DFT results

HSE06 gives O_i near the a-Al2O3/a-InGa3Zn2O8 interface (2.2 Å into the amorphous InGa3Zn2O8 from interface 1, bonded to 1 Al + 1 In + 1 Zn at charge +2, bonded to 2 Al + 1 Ga + 1 Zn at charge -2) (remark: one site in one model; the glass itself may hold the carrier; includes a wider rearrangement of the stack; the defect moves or rebonds away from this site; not converged with the cell's size; its depth differs with its charge; this method missed its lab check) a trap energy E_T − E_V for the 0/-2 transition, with respect to the a-InGa3Zn2O8 valence band of 2.07 eV, a thermodynamic transition level (0/-2), energy below the conduction band minimum of amorphous InGa3Zn2O8 of 0.79 eV, a trap energy E_T − E_V for the 0/-2 transition, with respect to the a-Al2O3 valence band of 1.82 eV and a thermodynamic transition level (0/-2), energy below the conduction band minimum of amorphous Al2O3 of 3.62 eV.
HSE06 gives O-site C near the a-HfO2/a-InGa3Zn2O8 interface (0.1 Å into the amorphous HfO2 from interface 1) (remark: one site in one model; one charge is only metastable; includes a wider rearrangement of the stack; its depth differs with its charge; this method missed its lab check) a trap energy E_T − E_V for the +6/+2 transition, with respect to the a-InGa3Zn2O8 valence band of 3.40 eV, a trap energy E_T − E_V for the +4/+3 transition, with respect to the a-InGa3Zn2O8 valence band of 4.21 eV, a trap energy E_T − E_V for the +2/+1 transition, with respect to the a-InGa3Zn2O8 valence band of 4.01 eV and a trap energy E_T − E_V for the +2/-2 transition, with respect to the a-InGa3Zn2O8 valence band of 3.66 eV.